First-principles data

Q: What does RPBE against the same mixture relaxed again give for titanium chromium arsenide (TiCrAs) (space group P-62m, #189) (compare: mixture)?
A: The energy in RPBE above the mixture of its competing phases is 73 meV per atom.

Task: estimate the RPBE against the same mixture relaxed again result for lanthanum rhodium boride (LaRh3B2) (space group P6/mmm, #191) (compare: mixture).
Answer: energy in RPBE above the mixture of its competing phases 21 meV per atom

Task: estimate the RPBE against the same mixture relaxed again result for cubic Laves phase LaPt2 (compare: mixture).
Answer: energy in RPBE above the mixture of its competing phases 18 meV per atom